Calculations on PF adsorbed on Si-terminated hexagonal MoSi2(10-11) with rev-vdW-DF2 (remark: this method missed its lab check) yield a ΔEf (vs. HF(g), PH3(g), H2(g)) of -1.21 eV.